Simulation summary

Task: estimate the RPBE result for interstitial H at the coincidence interface of B20 CoSi(001) with Ti-terminated TiN(111) (area per solute 1.15 nm², supercell with 6:15 surface cells, rotation angle 0°, in-plane strains in TiN of 1.5% and -2.4%) (remark: the same calculation in r2SCAN missed its lab check; an idealized interface, with no sites tried inside the TiN; the interface was relaxed in a higher electronic state; the conductor would break within itself first).
Answer: Rice-Wang change in the work of separation per solute atom (negative if embrittling) (solute on the CoSi fracture surface) 0.01 eV

Q: What does DFT-PBEsol give for Nb at the Rh/TaN coincidence phase boundary, (111) plane of Rh against the Ta-terminated (0001) plane of WC-type TaN (area per solute 1.00 nm², supercell with 16:13 surface cells, rotation angle 13.9°, in-plane strains in TaN of 1.5% and 1.5%) (remark: the same calculation in r2SCAN missed its lab check; an idealized interface, with no sites tried inside the TaN; the conductor would break within itself first)?
A: The Rice-Wang change in the work of separation per solute atom (negative if embrittling) (solute on the Rh fracture surface) is -0.41 eV.

Q: What does RPBE give for Sb at the coincidence-site-lattice (CSL) interface of Cu(111) and trigonal Ta2N(0001) with Ta termination (area per solute 0.72 nm², supercell with 13:9 surface cells, rotation angle 13.9°, in-plane strains in Ta2N of -1.2% and -1.2%) (remark: the same calculation in r2SCAN missed its lab check; an idealized interface, with no sites tried inside the Ta2N; the conductor would break within itself first)?
A: The Rice-Wang change in the work of separation per solute atom (negative if embrittling) (solute on the Ta2N fracture surface) is -2.19 eV.

Task: estimate the RPBE result for zinc at the [1-10] tilt Σ3 (112) symmetric coincidence-site-lattice grain boundary in BCC W (solute coverage of one atom per 0.74 nm²) (remark: only its sign in r2SCAN was checked against measurements).
Answer: Rice-Wang change in the work of separation per solute atom (negative if embrittling) (solute left where the cleavage finds it) -1.33 eV

Q: What does rev-vdW-DF2 give for Ti at the coherent Cu(111)–2 ML h-BN interface (area per solute 0.66 nm², supercell with 1:1 surface cells, rotation angle 0°, in-plane strains in BN of 0.7% and 0.7%) (remark: the same calculation in r2SCAN missed its lab check; an idealized interface, with no sites tried inside the BN; includes a transfer of charge that parted faces wouldn't have)?
A: The Rice-Wang change in the work of separation per solute atom (negative if embrittling) (solute on the BN fracture surface) is 4.26 eV.

Task: estimate the DFT-PBEsol result for Ti-for-Al substitution at the Σ5 (210)[001] symmetric tilt grain boundary in NiAl of CsCl type (solute coverage of one atom per 0.73 nm²) (remark: not checked against measurements).
Answer: Rice-Wang change in the work of separation per solute atom (negative if embrittling) (solute left where the cleavage finds it) 0.60 eV

Q: What does RPBE give for Sn-segregated Ru(0001)/TaN(0001) coincidence interface, with TaN in the WC prototype and N-terminated (area per solute 1.01 nm², supercell with 16:13 surface cells, rotation angle 13.9°, in-plane strains in TaN of 2.2% and 2.2%) (remark: the same calculation in r2SCAN missed its lab check; an idealized interface, with no sites tried inside the TaN; the fracture surfaces are metastable)?
A: The Rice-Wang change in the work of separation per solute atom (negative if embrittling) (solute on the TaN fracture surface) is -1.46 eV.

Task: estimate the DFT-r2SCAN result for Co impurity at the coincidence-matched Ir(111)/Ta(110) (bcc) heterointerface (1 solute per 0.77 nm², 6:5 surface unit cell match, twist angle 19.5°, Ta strain 0.8% and -1.3%) (remark: this method missed its lab check; an idealized interface, with no sites tried inside the Ta; the conductor would break within itself first).
Answer: Rice-Wang change in the work of separation per solute atom (negative if embrittling) (solute on the Ir fracture surface) -0.22 eV and change in the work of separation per area (solute on the Ir fracture surface) -0.05 J/m²

Task: estimate the DFT-PBEsol result for Hf segregant at the Ti-terminated Rh(111)/TiN(111) coincidence interface (area per solute 1.00 nm², supercell with 16:13 surface cells, rotation angle 13.9°, in-plane strains in TiN of -0.4% and -0.4%) (remark: the same calculation in r2SCAN missed its lab check; an idealized interface, with no sites tried inside the TiN; the conductor would break within itself first).
Answer: Rice-Wang change in the work of separation per solute atom (negative if embrittling) (solute on the Rh fracture surface) -0.25 eV

Q: What does RPBE give for Zr at the Σ5 (210)[001] symmetric tilt grain boundary in fcc Rh (one solute atom per 0.81 nm²) (remark: only its sign in r2SCAN was checked against measurements)?
A: The Rice-Wang change in the work of separation per solute atom (negative if embrittling) (solute at its most stable site on either fracture surface) is 0.30 eV.

Task: estimate the RPBE result for C substituting for Si at the coincidence interface of tetragonal WSi2(110) with N-terminated TiN(111) (one solute atom per 0.71 nm², matched at 4:9 surface cells, rotated by 0.2°, TiN strained by 1.2% and 0.4%) (remark: the same calculation in r2SCAN missed its lab check; an idealized interface, with no sites tried inside the TiN; the fracture surfaces are metastable).
Answer: Rice-Wang change in the work of separation per solute atom (negative if embrittling) (solute on the TiN fracture surface) 0.87 eV

Q: What does RPBE give for Ge at the Σ5 (001) twist grain boundary in fcc Ir (one solute atom per 0.74 nm²) (remark: only its sign in r2SCAN was checked against measurements)?
A: The Rice-Wang change in the work of separation per solute atom (negative if embrittling) (solute left where the cleavage finds it) is -1.14 eV.